Calculated properties

* AcScTeO₆ in P312, neutral Sc interstitial (Scᵢ), 27 atoms/cell: mBEEF total magnetic moment per cell 1 μ_B, largest on-site spin moment 0.206 μ_B
* ordered Mg₀.₅Cd₀.₅S₀.₅Se₀.₅ in Cm, Cu substituting for Mg (Cu_Mg) (next to 1 S and 3 Se), site fraction 1/8: r2SCAN meta-GGA (remark: doubtful: the moment doesn't fit the electron count, so bands are partly filled on this k-mesh) total magnetic moment per cell 0.778 μ_B, largest on-site spin moment 0.300 μ_B
* K₂MgCl₂I₂ in I4/mmm, S substituting for Cl (S_Cl), site fraction 1/10: DFT-LDA total magnetic moment per cell 1 μ_B, largest on-site spin moment 0.608 μ_B
* Ga7AlTe2Se6 in P3m1, Cl substituting for Se (site 5 of 6), 1 in 18: rVV10 (remark: doubtful) total magnetic moment per cell 0.208 μ_B, largest on-site spin moment 0.015 μ_B
* NiCN₂ (nickel carbodiimide) in Cmcm, P substituting for N (P_N), site fraction 1/16: vdW-DF-C09 (remark: doubtful) total magnetic moment per cell 0.396 μ_B, largest on-site spin moment 1.131 μ_B
* ordered Cs₀.₄Li₀.₆Br in C2/m, Se substituting for Br (Se_Br) (4-fold site), site fraction 1/15: r2SCAN meta-GGA total magnetic moment per cell 1 μ_B, largest on-site spin moment 0.527 μ_B
* manganese tin selenide (Mn₃Sn₂Se₂) in R3̄m, Ge substituting for Sn (Ge_Sn) (12-fold site), site fraction 1/8: HSE06 hybrid DFT total magnetic moment per cell 40.21 μ_B, largest on-site spin moment 3.532 μ_B
* copper iron antimonide (CuFeSb) in R3m, Co substituting for Cu (Co_Cu) (8-fold site), site fraction 1/8: optB88-vdW (remark: doubtful) total magnetic moment per cell 16.54 μ_B